First-principles data

NdMn2Cu3Pb in Pnma / DFT-PBE / formation energy 0.01 eV atom⁻¹
FePd in R-3m / MEAM (force field) / cell volume per atom 13.7 A^3/atom
OsMg₂H₆ in No. 225 / HSE06@PBE / calculated bandgap 4.58 eV
AlGaNP in No. 156, -1% biaxial strain in the (0001) plane / DFT-PBE / total energy per atom referenced to zero strain 2.430 meV per atom / mean in-plane stress σ_∥ (positive = tensile) -2.425 GPa